Mn3CuZn4 (Im-3m), -3% biaxial strain in the (111) plane, other dimensions held / PBE / density of electronic states g(E) within roughly 0.4 eV on either side of the Fermi level 0.517 states/eV per atom / largest local spin magnetic moment μ_spin 3.068 μB / elastic strain energy 25.53 meV per atom
Mg3Cu2O4Cl2 (I4/mmm), under 6 GPa / r²SCAN / density of electronic states g(E) within roughly 0.4 eV on either side of the Fermi level 0.140 states/eV per atom
Ti3VO8 (C2/m) / PBEsol (remark: doubtful) / density of electronic states g(E) within roughly 0.4 eV on either side of the Fermi level 0.286 states/eV per atom / spin polarization near the Fermi level 83.04 %
CuGe2Zn3O6 (P4mm), under 1.5 GPa / rev-vdW-DF2 (remark: doubtful) / density of electronic states g(E) within roughly 0.4 eV on either side of the Fermi level 0.155 states/eV per atom
Mg5Co9P7 (P-6), +2% uniaxial strain parallel to [0001] / LDA / density of electronic states g(E) within roughly 0.4 eV on either side of the Fermi level 0.640 states/eV per atom
Sn4SeTe7 (P3m1) / PBEsol / density of electronic states g(E) within roughly 0.4 eV on either side of the Fermi level 0.548 states/eV per atom
Li2NbSe2 (P-4m2), P-4m2 order with 33% unlike pairs / MS2 / density of electronic states g(E) within roughly 0.4 eV on either side of the Fermi level 0.784 states/eV per atom
YCo6Ge6 (P6/mmm), at the lattice parameters of ScCo6Ge6 / PBEsol / density of electronic states g(E) within roughly 0.4 eV on either side of the Fermi level 0.679 states/eV per atom
Ta5VN6 (Cm) / PBEsol (remark: doubtful) / density of electronic states g(E) within roughly 0.4 eV on either side of the Fermi level 0.164 states/eV per atom
Y2Ni12As7 (P-6), (0001)-plane biaxial strain: +1% / PBE / density of electronic states g(E) within roughly 0.4 eV on either side of the Fermi level 0.616 states/eV per atom / elastic strain energy 1.908 meV per atom / direction-averaged in-plane stress σip (positive for tension) 2.179 GPa
WHf2SiO8 (Pm) / vdW-DF-C09 / density of electronic states g(E) within roughly 0.4 eV on either side of the Fermi level 0.239 states/eV per atom
NaSbSTe (Pmm2), under 6 GPa / PBE+D3(BJ) (remark: doubtful) / density of electronic states g(E) within roughly 0.4 eV on either side of the Fermi level 0.227 states/eV per atom